Calculations on Zn2ScSbO6 (space group R3) with r2SCAN (remark: without LO-TO splitting) yield a highest phonon wavenumber at q = 0 (without LO–TO splitting) of 720 cm^-1.

With r2SCAN, we obtain for orthorhombic Cs2Te3 (space group Cmc2_1) (remark: without LO-TO splitting) a highest phonon wavenumber at q = 0 (without LO–TO splitting) of 167 cm^-1.

Calculations on Sr2H3Br (space group P-3m1) with r2SCAN (remark: without LO-TO splitting) yield a highest phonon wavenumber at q = 0 (without LO–TO splitting) of 1015 cm^-1.

With r2SCAN+rVV10, we obtain for rhombohedral BiSbTeS2 (space group R-3m) (remark: without LO-TO splitting) a highest phonon wavenumber at q = 0 (without LO–TO splitting) of 253 cm^-1.

With r2SCAN, we obtain for rhombohedral LuRbS2 (space group R-3m) (remark: without LO-TO splitting) a highest phonon wavenumber at q = 0 (without LO–TO splitting) of 286 cm^-1.

Calculations on CaIrO3-type MgNaF3 with r2SCAN (remark: without LO-TO splitting) yield a highest phonon wavenumber at q = 0 (without LO–TO splitting) of 503 cm^-1.

With r2SCAN+rVV10, we obtain for monoclinic Be3B2C4N4 (space group C2) (remark: without LO-TO splitting) a highest phonon wavenumber at q = 0 (without LO–TO splitting) of 2021 cm^-1.

With r2SCAN+rVV10, we obtain for triclinic AlNaB2O5 (space group P1) (remark: without LO-TO splitting) a highest phonon wavenumber at q = 0 (without LO–TO splitting) of 1420 cm^-1.